Q: What does r²SCAN+D3(BJ) give for LaAuSe2 [C2/m] (-3% equibiaxial strain in (001)) (remark: doubtful)?
A: The ε(0) is 15.